Calculated properties

Q: What does ωB97M-V//ωB97X-D3(BJ) give for the gas-phase dissociative ionization e⁻ + Mg(EtCp)(NH2) → Mg(NH2) + EtCp⁺ + 2 e⁻ (remark: not checked against measurements; a ground state's spin is unsure)?
A: The thermodynamic threshold (T = 0 K) is 11.48 eV.

Task: estimate the r²SCAN-D4//ωB97X-D3(BJ) result for the gas-phase dissociative electron attachment e⁻ + Ni(dmae)2 → Ni(dmae)⁻ + dmae (dmae: 2-dimethylaminoethoxo) (remark: not checked against measurements; a ground state's spin is unsure).
Answer: thermodynamic threshold (T = 0 K) 3.97 eV

Task: estimate the CCSD(T)//ωB97X-D3(BJ) result for the gas-phase dissociative ionization e⁻ + SnMe2(iPr) → SnMe(iPr) + CH3⁺ + 2 e⁻ (remark: not checked against measurements).
Answer: thermodynamic threshold (T = 0 K) 11.51 eV

Task: estimate the r²SCAN-D4//ωB97X-D3(BJ) result for the gas-phase dissociative ionization e⁻ + Sb(NMe2)2 → Sb(NMe2) + NMe2⁺ (rearranged) + 2 e⁻ (remark: not checked against measurements; a ground state's spin is unsure).
Answer: thermodynamic threshold (T = 0 K) 7.89 eV

Task: estimate the ωB97M-V//ωB97X-D3(BJ) result for the gas-phase dissociative electron attachment e⁻ + Ti(SiH3)(NMe2)3 → Ti(SiH3)(NMe2)2 + NMe2⁻ (remark: not checked against measurements).
Answer: thermodynamic threshold (T = 0 K) 3.00 eV

Q: What does B2GP-PLYP-D3(BJ)//ωB97X-D3(BJ) give for the gas-phase dissociative ionization e⁻ + ScH(NMe2)2 → Sc(NMe2)2 + H⁺ + 2 e⁻ (remark: not checked against measurements)?
A: The thermodynamic threshold (T = 0 K) is 16.71 eV.

Q: What does r²SCAN-D4//ωB97X-D3(BJ) give for the gas-phase dissociative electron attachment e⁻ + Hf(OMe)4(NMe3) → Hf(OMe)4⁻ + NMe3 (remark: not checked against measurements)?
A: The thermodynamic threshold (T = 0 K) is 1.36 eV.

Task: estimate the CCSD(T)//ωB97X-D3(BJ) result for the gas-phase dissociative electron attachment e⁻ + MoCl3(OEt) → MoCl3⁻ + OEt (remark: not checked against measurements; a large triples correction; a structure keeps a stray imaginary mode).
Answer: thermodynamic threshold (T = 0 K) 0.90 eV

Q: What does r²SCAN-D4//ωB97X-D3(BJ) give for the gas-phase dissociative ionization e⁻ + Hf(NHtBu)(OMe)3 → Hf(NHtBu)(OMe)2 + OCH3⁺ (rearranged) + 2 e⁻ (remark: not checked against measurements)?
A: The thermodynamic threshold (T = 0 K) is 12.32 eV.

Task: estimate the ωB97M-V//ωB97X-D3(BJ) result for the gas-phase ion-pair formation e⁻ + Zr(NCO)(NMe2)3 → Zr(NCO)(NMe2)2⁻ + NMe2⁺ (rearranged) + e⁻ (remark: not checked against measurements).
Answer: thermodynamic threshold (T = 0 K) 9.14 eV

Q: What does B2GP-PLYP-D3(BJ)//ωB97X-D3(BJ) give for the gas-phase ion-pair formation e⁻ + CoCp(CO)(thf) → CoCp(thf)⁻ (as loosely held pieces) + CO⁺ + e⁻ (thf: tetrahydrofuran) (remark: not checked against measurements; a ground state's spin is unsure; spin-contaminated)?
A: The thermodynamic threshold (T = 0 K) is 15.06 eV.

Task: estimate the ωB97M-V//ωB97X-D3(BJ) result for dissociative electron ionisation of isolated Co(CF3)(CO)3 (products: Co(CO)3, CF3⁺, 2 e⁻) (remark: not checked against measurements; the double hybrid and the other functionals disagree; a ground state's spin is unsure).
Answer: thermodynamic threshold (T = 0 K) 10.99 eV

Q: What does r²SCAN-D4//ωB97X-D3(BJ) give for Cl⁻ formation from gaseous LaCl2(NiPr2) by electron-induced ion-pair dissociation, leaving LaCl(NiPr2)⁺ (remark: not checked against measurements)?
A: The thermodynamic threshold (T = 0 K) is 6.61 eV.

Q: What does PBE0-D3(BJ)//ωB97X-D3(BJ) give for the gas-phase dissociative electron attachment e⁻ + Zr(OMe)4(NCMe) → Zr(OMe)4⁻ + MeCN (NCMe: acetonitrile) (remark: not checked against measurements)?
A: The thermodynamic threshold (T = 0 K) is 0.76 eV.

Task: estimate the r²SCAN-D4//ωB97X-D3(BJ) result for the gas-phase ion-pair formation e⁻ + CoCp(chd) → CoCp⁻ + chd⁺ + e⁻ (chd: 1,3-cyclohexadiene) (remark: not checked against measurements; the double hybrid and the other functionals disagree; a structure keeps a stray imaginary mode).
Answer: thermodynamic threshold (T = 0 K) 9.94 eV

Task: estimate the r²SCAN-D4//ωB97X-D3(BJ) result for the gas-phase dissociative ionization e⁻ + MgH(NEt2) → MgH + NEt2⁺ (rearranged) + 2 e⁻ (remark: not checked against measurements).
Answer: thermodynamic threshold (T = 0 K) 8.05 eV

Q: What does PBE0-D3(BJ)//ωB97X-D3(BJ) give for the gas-phase dissociative ionization e⁻ + AsH(NEtMe)2 → As(NEtMe)2 + H⁺ + 2 e⁻ (remark: not checked against measurements)?
A: The thermodynamic threshold (T = 0 K) is 16.40 eV.

Task: estimate the PBE0-D3(BJ)//ωB97X-D3(BJ) result for the gas-phase dissociative ionization e⁻ + YCl2(NMe2) → YCl(NMe2)⁺ + Cl + 2 e⁻ (remark: not checked against measurements).
Answer: thermodynamic threshold (T = 0 K) 11.06 eV

Q: What does PBE0-D3(BJ)//ωB97X-D3(BJ) give for the gas-phase dissociative ionization e⁻ + BMe2Ph → BMePh⁺ + CH3 + 2 e⁻ (remark: not checked against measurements)?
A: The thermodynamic threshold (T = 0 K) is 10.06 eV.

Q: What does CCSD(T)//ωB97X-D3(BJ) give for the gas-phase dissociative ionization e⁻ + MoCpCl2 → MoCpCl⁺ + Cl + 2 e⁻ (remark: not checked against measurements)?
A: The thermodynamic threshold (T = 0 K) is 10.45 eV.

Task: estimate the r²SCAN-D4//ωB97X-D3(BJ) result for the gas-phase ion-pair formation e⁻ + Co(CO)(NO)(thf) → Co(NO)(thf)⁻ (as loosely held pieces) + CO⁺ + e⁻ (thf: tetrahydrofuran) (remark: not checked against measurements).
Answer: thermodynamic threshold (T = 0 K) 15.80 eV

Q: What does CCSD(T)//ωB97X-D3(BJ) give for the gas-phase dissociative electron attachment e⁻ + SnCl3(OSiH3) → SnCl2(OSiH3) + Cl⁻ (remark: not checked against measurements)?
A: The thermodynamic threshold (T = 0 K) is 0.12 eV.

Task: estimate the PBE0-D3(BJ)//ωB97X-D3(BJ) result for the gas-phase dissociative electron attachment e⁻ + Ni(allyl)(hfac) → Ni(hfac)⁻ + allyl (hfac: hexafluoroacetylacetonato) (remark: not checked against measurements; the double hybrid and the other functionals disagree; a ground state's spin is unsure).
Answer: thermodynamic threshold (T = 0 K) 0.89 eV

Task: estimate the PBE0-D3(BJ)//ωB97X-D3(BJ) result for the gas-phase dissociative ionization e⁻ + InCl(NMe2) → InCl + NMe2⁺ (rearranged) + 2 e⁻ (remark: not checked against measurements).
Answer: thermodynamic threshold (T = 0 K) 6.41 eV